DFT results

According to HSE06, Cu on Si's site in Cu2SiS3 (Cmc21) has an E(0/−) - E_VBM of 0.30 eV, an E_CBM - E(0/−) of 2.16 eV, an E(−/2−) - E_VBM of 0.84 eV, an E_CBM - E(−/2−) of 1.62 eV, an E(2−/3−) - E_VBM of 2.00 eV and an E_CBM - E(2−/3−) of 0.46 eV.
At the PBE0 level, S on O's site next to interstitial K in α-quartz SiO2 (P3221) (remark: S_O–K_i(+2) is lower with its parts further apart; S_O–K_i(+1) is lower with its parts further apart) shows an E(2+/+) - E_VBM of 0.94 eV.
According to r2SCAN with HSE06 band edges, substitutional Al on the Sn site (Al_{Sn}) in orthorhombic Mg2SnS4 (Pnma) has an E(0/−) - E_VBM of 0.76 eV and an E_CBM - E(0/−) of 2.48 eV.
According to r2SCAN, substitutional F on the O site complexed with substitutional N on the O site (F_{O}–N_{O}) in alpha-Al2O3 (remark: F_O–N_O(+4) may not be converged; the host may rearrange around F_O–N_O(+4)) has an E(4+/3+) - E_VBM of -0.47 eV.